| crystal | space group | method | remark | ΔEf [eV atom⁻¹] |
|---|---|---|---|---|
| Li3Ag5 | #156 | GGA-PBE | - | -0.09 |
| ZrGeSi4N8 | #6 | r²SCAN | doubtful: it includes the strain energy of another functional's geometry | -1.00 |
| Hf3ZrSe2S2Te4 | #8 | rSCAN | doubtful: it includes the strain energy of another functional's geometry | -1.31 |
| MgHg2ZnTe4 | #82 | PBE+D3(BJ) | - | -0.32 |
| Ta4AsP3 | #8 | GGA-PBE | - | -0.84 |
| In2Sc3N5 | #71 | optB88-vdW | doubtful: it includes the strain energy of another functional's geometry | -1.26 |
| LaLu5Al2O12 | #8 | r²SCAN | - | -3.72 |
| Nb2Se3 | #11 | r²SCAN | doubtful: it includes the strain energy of another functional's geometry | -1.00 |
| Ti4S4TeSe3 | #156 | MACE-MPA-0 (machine-learned potential) | doubtful: it includes the strain energy of another functional's geometry | -1.13 |
| GeSb2SeTe3 | #160 | LDA | doubtful: it includes the strain energy of another functional's geometry | -0.13 |
| Mg4CdS5 | #119 | PW91 | doubtful: it includes the strain energy of another functional's geometry | -1.33 |
| GeSc2Se2Te2 | #44 | GGA-PBE | - | -0.98 |